Compound & Space group & System & Theory & Remark & Result \\
\hline
atomic Ir adsorbed on Si-terminated IrSi(011) (axes b < a < c) & - & - & optB88-vdW//rev-vdW-DF2 & the same calculation in rev-vdW-DF2 missed its lab check & formation energy with solid elemental Ir as reference 1.10 eV \\
H2/Mo(110) adsorption system & - & - & detailed balance with unit sticking on RPBE//rev-vdW-DF2 & the same calculation in rev-vdW-DF2 missed its lab check on binding energies & log10 k_des (s⁻¹) at 200 °C 12.6; log10 k_des (s⁻¹) at 300 °C 12.9; log10 k_des (s⁻¹) at 400 °C 13.0 \\
monoclinic InGaZnO4 & P2/m, #10 & manganese dopant on a gallium site, Ga and Zn ordered in rows, charge 0, spin 2, about Cs symmetry, nucleus: Mn with 5 O at 1.90 to 1.97 Å, part of the defect and with the most spin & HSE06 hybrid DFT & - & atomic spin population (Voronoi partitioning) 3.777 electrons; spin-up minus spin-down s occupation in the atom's PAW sphere 0.020 electrons; atomic p spin population ρp (PAW sphere) 0.047 electrons; d-orbital spin population in the atom's PAW sphere 3.671 electrons \\
cubic Au & Fm-3m, #225 & hydrogen in an interstitial position, energetically most favorable site, gaseous H2 as the H reservoir & r²SCAN+rVV10 on rescaled r²SCAN geometries & - & solution energy E_sol excluding zero-point energy 0.90 eV; solution energy E_sol with r²SCAN ZPE 0.89 eV \\
wurtzite GaN & P63mc & Sc on Ga's site next to a vacancy of N, net spin 0 μB at charge +3 and 1 μB at charge +2, in a metastable form at charge +2 & HISS & the pair isn't bound at some charges; such values missed their lab check & energy released on relaxing charge state +3 from the equilibrium geometry of charge state +2 to its own 1.14 eV; energy released on relaxing charge state +2 from the equilibrium geometry of charge state +3 to its own 1.07 eV \\
amorphous InGaZnO_x (In/Ga/Zn molar ratio 2/2/1) & - & Ga atom (bonded to 4 O at 1.82 to 2.00 Å), quenched sample no. 5, free of defects & HSE06 on r²SCAN geometries & such values missed their lab check; a learned potential made the glass & ⁷¹Ga quadrupolar coupling constant C_Q 26.0 MHz \\
cubic RuAl & Pm-3m, #221 & unsupported (110) film with a thickness of 0.63 nm, made, 3 atomic planes, ordered array of 7.9 F adatoms per nm² on the upper surface & PBEsol on rescaled r²SCAN geometries & - & N(EF) per atom of the conductor 0.967 states/(eV atom) \\
atomic O adsorbed on β-Si3N4(0001) with 6.0 Cl and 6.0 NH per nm² & - & coverage 0.67 per nm² & ωB97M-V//r²SCAN+rVV10 & not checked against measurements; at best metastable, as a reacted form is lower in r2SCAN+rVV10; a bond of the surface opens & adsorption energy E_ads (negative = exothermic) -2.17 eV; adsorption energy relative to ½ O2 0.50 eV \\
tetragonal MoSi2 & I4/mmm, #139 & C11b-type structure, uniaxially strained normal to (110), without Poisson contraction & RPBE & not checked against measurements; in r2SCAN an instability sets in before the peak & ideal strength with lateral strains fixed at zero (first peak in true stress) 36.6 GPa; engineering strain corresponding to the ideal tensile strength 21 % \\
(10-10) facet of LaCl3 & - & reaction La* + 3 Cl* + CO(g) → La vacancy + LaCl3(CO)(g) at a top La atom (originally bonded to 8 Cl), surface area of 1.96 nm² per cell & r²SCAN+rVV10 & not checked against measurements & overall reaction energy, normalized per atom removed 4.41 eV \\
O-deficient site (V_O) with 2 H added, close to the a-HfO2/a-InGa3Zn2O8 interface & - & 5.8 Å deep in a-HfO2, measured from interface 1 & HSE06 hybrid DFT & one site in one model; a lower structure may be missing; the passivant doesn't stay bonded at the defect; not checked against measurements & Eb relative to 2 free H atoms (positive if bound), EF at the VBM of a-InGa3Zn2O8 11.08 eV; Eb relative to 2 free H atoms (positive if bound), EF at midgap of a-InGa3Zn2O8 8.22 eV; binding energy of 2 H relative to free atoms (positive = bound), with the Fermi level at the conduction band minimum of amorphous InGa3Zn2O8 5.36 eV \\
amorphous InGaZnO_x (In/Ga/Zn molar ratio 3/1/1) & - & In atom (with a share of the trapped electrons; neighbours O at 2.04, 2.15, 2.19 and 2.53 Å; nearest metal Ga at 2.67 Å; 2.87 Å from the defect) at an O vacancy holding one H (charge -1; as H on metal; the missing O was bonded to 3 In and 1 Ga; nearest metals Ga at 1.7 Å, In at 2.4 Å, In at 2.6 Å, In at 2.9 Å and In at 3.4 Å) & r²SCAN ΔSCF & not checked against measurements; a learned potential made the glass; it may ionize in a larger cell; metals trap two of the electrons, and in HSE06 such forms are almost never as stable as charge +1; includes a lasting rearrangement of the glass; without the cell's charged background, about 0.2 eV higher per unit of positive charge & ΔBE(In 3d) relative to the In mean in the defect-free film -0.52 eV \\
uncovered (0001) face of cobalt & - & O atom (bonded to H and C, and to Co of the surface) of intact adsorbed MeOH, adsorbed at a surface density of 1.19 × 10¹⁴ per cm² & r²SCAN ΔSCF on r²SCAN+rVV10 geometries & not checked against measurements & core-level O 1s binding-energy shift (relative to O bonded to H and C in gaseous MeOH, after adding the adsorbate-free surface's work function) -0.96 eV; initial-state part of the O 1s shift (relative to O bonded to H and C in gaseous MeOH, after adding the adsorbate-free surface's work function) 2.31 eV; final-state (screening) part of the O 1s shift (relative to O bonded to H and C in gaseous MeOH, after adding the adsorbate-free surface's work function) -3.27 eV \\
cubic Rh & Fm-3m, #225 & unsupported (111) film with a thickness of 2.2 nm, made, 10 monolayers, 300 K, transport along [10-1] & PBEsol on rescaled r²SCAN geometries & not checked against measurements; functionals differ widely on its moments & ballistic conductance divided by width (Gb/W) 53.8 G₀/nm; Sharvin conductance per unit area 1.91 ×10¹⁵ S/m²; ballistic conductance per area normalized to the bulk value 0.822; electrical conductivity normalized to the bulk value for the same constant relaxation time 0.660 \\
reaction Ru(C6H6)(chd)* → Ru(cyclo[CH2CHCHCHCHCH])(C6H6)* + H* on Ru(0001) precovered with 5.0 O per nm² & - & 1.59 nm² cell, chd: 1,3-cyclohexadiene & RPBE//rev-vdW-DF2 & the reactant is unbound in this method, so this means little & activation barrier relative to the adsorbed reactant 1.13 eV \\
aqueous conversion of [Ce(C2HO4)(H2O)7]²⁺ (capped square antiprismatic, doublet, ligand bound by 2 carboxyl O, protonated at carboxyl O) to [Ce(C2HO4)(H2O)6]²⁺ (dodecahedral, doublet, ligand bound by 2 carboxyl O, protonated at carboxyl O) & - & balanced by liquid water; ligand, in any protonation state: oxalate & ωB97M-V/SMD//B3LYP-D4 with 12 explicit outer waters and a learned potential's vibrations & not checked against measurements; unsure by about 10 kJ/mol & standard Gibbs energy difference (products − reactants) at 25 °C 11.0 kJ mol⁻¹ \\
clean (110)-oriented NiAl surface & - & surface Al atom (bonded to 6 Ni and 2 Al, and to O of the adsorbate; 0.2 Å above the adsorbate-free surface's top heavy atom) beside intact adsorbed iPrOH, adsorbed at a surface density of 1.08 × 10¹⁴ per cm² & PBEsol ΔSCF on r²SCAN+rVV10 geometries & its lab check passed, but had no case like this; its calibration, in a metal, may not carry over & Al 2p3/2 BE (vs. EF, one-point calibration to experiment) 72.86 eV \\
bare CoSi2(111), ending in a Si-Co-Si trilayer & - & surface Si atom (bonded to 3 Co and 3 Si, and to C of the adsorbate; 0.1 Å below the adsorbate-free surface's top heavy atom) beside intact adsorbed Pt(MeCp)Me3, coverage 0.91 per nm² & RPBE ΔSCF on r²SCAN+rVV10 geometries & its lab check passed, but had no case like this & Si 2p3/2 BE (vs. EF, one-point calibration to experiment) 99.25 eV; XPS chemical shift of Si 2p3/2 from the substrate component -0.24 eV \\
short-circuited Ru(0001)/Hf0.5Zr0.5O2(111)/Ru(0001) capacitor with a polar Pca2_1 film & - & 6 cation planes thick, ordered alloy, hcp Ru strained to fit the film, abrupt single-domain model, polarization counted from cubic fluorite, with 1/2 O added and 1/2 H added for each outermost cation at its top interface, at the bottom electrode & PBEsol with a finer k-mesh on r²SCAN+rVV10 geometries & the same calculation in r2SCAN+rVV10 missed its lab check; includes any change in the interface's bonding & change in electron Schottky barrier height on polarization reversal (P away from minus toward the electrode) -0.07 eV \\
Cl atom transfer from adsorbed SiCl2F to the Si-terminated TaSi2(10-12) surface, leaving SiClF* & - & - & harmonic transition-state theory on r²SCAN+rVV10//rev-vdW-DF2 & the same calculation in rev-vdW-DF2 missed its lab check on barriers & decadic logarithm of the forward rate coefficient in s⁻¹ at 200 °C 10.6; decadic logarithm of the forward rate coefficient in s⁻¹ at 300 °C 10.9; decadic logarithm of the forward rate coefficient in s⁻¹ at 400 °C 11.2; log10 of the site-normalized backward rate constant in s⁻¹ at unit coverages, 300 °C 8.8 \\
aqueous [Te(OH)3(H2O)2]⁺ ion & - & distorted square-pyramidal environment, total spin 0 & B3LYP-D4/C-PCM with no outer waters & - & length of the O–H bond to the most positive H atom 0.972 Å; ZPE 229.6 kJ mol⁻¹; coordination number of the Te center 5 \\
dried amorphous SiO2, with strained, exposed Si and 1.4 free OH per nm² & - & surface Si atom (bonded to 4 O, and to N of the adsorbate; 1.5 Å below the adsorbate-free surface's top heavy atom) beside intact adsorbed SiMe3(NMe2), coverage 0.69 per nm² & r²SCAN on r²SCAN+rVV10 geometries & one small patch, and a learned potential made the glass; the surface is metastable, as it has a lower form & ground-state Bader charge of Si 3.20 e; Bader charge of Si with the core hole (hole charge included) 3.22 e \\
gas-phase oxidative addition Ru(PhEt) + NH3 → RuH(PhEt)(NH2) & - & PhEt: ethylbenzene & ωB97M-V//ωB97X-D3(BJ) (ωB97X-V for some structures) & this method missed its lab check on activation energies & enthalpy of activation at 298 K (triplet pathway, from separated reactants) 17.1 kJ mol⁻¹ \\
alpha-Al2O3 & R-3c & Ge on Al's site next to interstitial H, charge +1, spin 1/2, about C1 symmetry, nucleus: Ge with 5 O at 1.82 to 2.14 Å, part of the defect and with the most spin & r²SCAN on HSE06 geometries & this charge is never the stable one & ⁷³Ge quadrupolar coupling constant 28.7 MHz; atomic spin population (Voronoi partitioning) 0.416 electrons \\
amorphous InGaZnO_x (In/Ga/Zn molar ratio 2/3/1) & - & O atom (bonded to 4 In; 2.93 Å from the defect) at an O vacancy (charge +2; the missing O was bonded to 2 In, 1 Ga and 1 Zn; nearest metals Ga at 1.7 Å, Zn at 2.1 Å, In at 2.4 Å, In at 2.5 Å and In at 3.5 Å) & LAK on r²SCAN geometries & such values missed their lab check; a learned potential made the glass; includes a lasting rearrangement of the glass & C_Q(¹⁷O) 2.40 MHz \\
Al3Sc & Pm-3m & off-center Ir on Sc's site & LAK + defect scattering theory & not checked against measurements & Δρ0/c in the dilute limit 29.8 μΩ cm per at.% \\
gaseous SO3 & - & name: sulfur trioxide & binary-encounter-Bethe (BEB) theory on Hartree-Fock orbitals with an ωB97M-V threshold & not checked against measurements & rate coefficient for ionization by electron impact (Maxwell–Boltzmann distribution, k_BT_e = 2 eV) 1.8e-17 m³/s; rate coefficient for ionization by electron impact (Maxwell–Boltzmann distribution, k_BT_e = 3 eV) 2.7e-16 m³/s; rate coefficient for ionization by electron impact (Maxwell–Boltzmann distribution, k_BT_e = 5 eV) 3e-15 m³/s; rate coefficient for ionization by electron impact (Maxwell–Boltzmann distribution, k_BT_e = 10 eV) 2.4e-14 m³/s \\
CHNH2 adsorbed on Si-terminated ZrSi2(021) (axes c < a < b) & - & - & rev-vdW-DF2 & - & shortest C–Si bond length between adsorbate and surface 1.82 Å; shortest C–Zr bond length between adsorbate and surface 2.42 Å; shortest N–Zr bond length between adsorbate and surface 2.42 Å; internal C-H bond length of the adsorbate 1.09 Å; internal C-N bond length of the adsorbate 1.40 Å; longest intra-adsorbate N-H bond length 1.03 Å \\
cubic In3AlAs4 & P-43m, #215 & iron dopant on an aluminum site, ordered alloy & r²SCAN+rVV10 with HSE06 band edges & such peaks were too low in GaN; this method missed its lab check on levels & emission maximum assuming radiative hole capture by a center of charge -1 0.77 eV \\
clean (111) facet of Cu & - & reaction [C4H9S]* + Hf(OtBu)4 → OtBu* + [C4H9S]Hf(OtBu)3* (Hf(OtBu)4 = tetrakis(tert-butoxo)hafnium) at a full inhibitor layer of butanethiol (bound by BuSH → C4H9S* + ½ H2; 6.1 per nm²), less one molecule per cell,, 10 Pa gas pressure, 1.48 nm² cell & transition-state theory on rev-vdW-DF2//r²SCAN+rVV10 & not checked against measurements; a higher saddle may lie on the way; a surface atom is drawn up, over an unknown barrier; an inhibitor lifts off the surface, over an unknown barrier; an unconfirmed saddle; with estimated vibrations & log10 k_fwd (k_fwd in s⁻¹, adsorbed reactant) at 250 °C -12.1 \\
NiAs-type PtBi & - & after r2SCAN structural relaxation & HSE06 + Boltzmann transport with a constant mean free path & not checked against measurements & relative resistivity change in a transverse magnetic field (orbital effect, averaged over three axes, B times mean free path of 100 T nm) 1.2 %; relative resistivity change in a transverse magnetic field (orbital effect, averaged over three axes, B times mean free path of 1000 T nm) 28 %; three-axis-averaged longitudinal orbital magnetoresistance at Bλ = 100 T·nm 0.59 %; three-axis-averaged longitudinal orbital magnetoresistance at Bλ = 1000 T·nm 13 % \\
wurtzite Al0.67Sc0.33N with 2.08% Mg on the cation sublattice and 2.08% O on the anion sublattice & - & stress-free, Al31Sc16MgN47O SQS supercell, one configuration & r²SCAN+rVV10 & not checked against measurements & a-axis lattice parameter 3.267 Å; cell parameter c 4.989 Å \\